Within DFT (PBEsol), the point defect W(Nb) in Ca1 Nb2 Ru3 in P4/mmm (substitution level 1/8) is found to have a density of states N(E) averaged over approximately EF ± 0.4 eV of 0.824 states/eV per atom. Within r2SCAN meta-GGA, corundum-type Ti2O3(11-20) (film 10.1 angstroms in thickness) is found to have an IP of 3.8 eV. Within HSE06 hybrid DFT, a (11-20) film of W2Al (about 13 Å thick ({110} on the underlying cubic axes), with Pt for the outermost Al) is found to have a density of states N(E) averaged over approximately EF ± 0.2 eV of 0.507 states/eV per atom. The neutral point defect Te(i) in Hf4 In1 Te8 in R-3m (52-site supercell, all Δμ = 0 relative to the elemental phases) was studied in r2SCAN meta-GGA, where its formation energy equals 1.1 eV. Al2 As3 Ga3 P1 Sb1 in C2 was studied in evGW0@PBEsol, where its theoretical energy gap equals 1.4 eV. The point defect Ir(Ru) (next to 3 Sb and 6 U) in Ru1 Sb1 U1 in P-62m (substitution level 1/9) was studied in DFT-LDA, where its density of states N(E) averaged over approximately EF ± 0.4 eV equals 2.057 states/eV per atom, its spin polarisation in the vicinity of the Fermi level equals 66.53 %, its total spin magnetic moment of the cell equals 18.98 μB and its maximum atom-resolved spin moment equals 1.851 μB. The (11-20) surface of Mg2CdZn2Se5 in R3m (6.2 Å film) was studied in HSE06 hybrid DFT, where its theoretical energy gap equals 3.0 eV. CsRbFeH4 in I-4m2 was studied in r2SCAN meta-GGA (remark: doubtful), where its formation energy per atom equals 0.0 eV atom⁻¹. Within HSE06 hybrid DFT, B2 Fe2 Gd1(101) in I4/mmm (film 6.7 angstroms in thickness) is found to have a magnetic moment of 2.2 Bohr magnetons per atom. Within DFT (PBEsol), Ir1 Ti3 in Immm is found to have a lowest zone-center optical phonon frequency (negative if imaginary) of 148.2 1/cm. A neutral Nb vacancy in Ta5NbC6 in P-3m1 (48-atom cell, from the pure elements) was studied in r2SCAN meta-GGA, where its formation energy equals 4.3 eV. Within r2SCAN+SOC, Ga substituting for In in La3Ir8In in R3m (1 in 4) (remark: doubtful: it includes the strain energy of another functional's geometry) is found to have a ΔE_sub of 0.3 eV. A (001) film of CoPt (about 7 Å thick) was studied in HSE06 hybrid DFT, where its magnetic moment equals 1.2 Bohr magnetons per atom. The neutral point defect V(O) (5-fold site) in Ba4 Li1 O12 Ta3 in Im-3m (40-site supercell, all Δμ = 0 relative to the elemental phases) was studied in HSE06 hybrid DFT (remark: doubtful: it includes the strain energy of another functional's geometry), where its formation energy equals 6.2 eV. Within r2SCAN+rVV10, Ga substituting for Pb in CsPbBr3 in R-3c (1 in 6) (remark: doubtful: the moment doesn't fit the electron count, so bands are partly filled on this k-mesh) is found to have a total spin magnetic moment of the cell of 0.778 μB and a maximum atom-resolved spin moment of 0.259 μB. Cu1 Ge2 Hg2 Na3 S8 in C2 was studied in DFT-LDA, where its theoretical energy gap equals 0.5 eV. C2 Ga1 Nb4 P1 in P-6m2 was studied in r2SCAN meta-GGA, where its volume per atom equals 14 Å^3/atom. Mo substituting for Au in δ-AuSn in P63/mmc (1 in 16) was studied in r2SCAN+SOC, where its density of states N(E) averaged over approximately EF ± 0.4 eV equals 0.433 states/eV per atom. Within MEAM (force field), Co3 Cr1(100) in I4/mmm (film 3.5 angstroms in thickness) is found to have a specific surface energy of 1.9 J/m2. Ag1 Ga1 Mg2 Se4 in I-42m was studied in HSE06 hybrid DFT, where its theoretical energy gap equals 2.5 eV. In3 Ni7(010) in C2/m (film 7.6 angstroms in thickness) was studied in r2SCAN meta-GGA, where its density of states N(E) averaged over approximately EF ± 0.2 eV equals 1.009 states/eV per atom. Within DFT (PBEsol), the (101) surface of NaFeP in P4/nmm (13.1 Å film) is found to have a specific surface energy of 1.3 J/m2. Within DFT (PBEsol), As1 Au1 Te1(010) in Pnma (film 9.0 angstroms in thickness) is found to have a specific surface energy of 0.2 J/m2. Within r2SCAN meta-GGA, the point defect F(O) (3-fold site) in Ga1 In1 Mn2 O6 in R3 (substitution level 1/24) is found to have a ΔE_sub of -0.7 eV. The point defect Rh(Co) (11-fold site) in Co2 Fe1 Ge2 in Pmma (substitution level 1/12) was studied in MACE-MPA-0 (machine-learned potential), where its ΔE_sub equals -0.2 eV. Within r2SCAN meta-GGA, the point defect Sr(Ba) (12-fold site) in As1 Ba4 in R-3m (substitution level 1/28) is found to have a unit cell dimension a of 9.282 Å, a c of 11.35 Å, a doped-site bond distance d_avg, averaged over the 12 nearest neighbours of 4.599 Å and a volume change per atom of -0.215 %. Within r2SCAN meta-GGA, a (100)-cut slab of Co2 Pt1 Si2 (~13 Å thick, indexed on the ordered crystal's axes, outermost Co replaced by Ru) is found to have a density of states N(E) averaged over approximately EF ± 0.2 eV of 0.607 states/eV per atom. Sb6 Y5 Zr1 in C2/m was studied in v2-sregTM, where its density of states N(E) averaged over approximately EF ± 0.4 eV equals 0.296 states/eV per atom. Mg1 O5 Sn2 in Cmc21 was studied in LDA (VWN), where its theoretical largest gap near EF equals 2.029 eV and its theoretical E_LUMO − E_HOMO equals 2.029 eV. Within r2SCAN+SOC, Al2 As2 In2 P1 Sb1 in Cm is found to have a volume per atom of 26 Å^3/atom. Within HSE06 hybrid DFT, the point defect Ga(Ni) in Ca1 F6 Ni1 Rb2 in Fm-3m (substitution level 1/4) is found to have a theoretical largest gap near EF of 4.582 eV, a theoretical E_LUMO − E_HOMO of 0.000 eV, a total spin magnetic moment of the cell of 5 μB and a maximum atom-resolved spin moment of 1.542 μB. Within DFT (PBEsol), the neutral point defect V(Rb) in Ag1 Cl7 Rb2 in C2/m (periodic cell with 40 atoms) (remark: doubtful: the moment doesn't fit the electron count, so bands are partly filled on this k-mesh) is found to have a total spin magnetic moment of the cell of 0.509 μB and a maximum atom-resolved spin moment of 0.063 μB.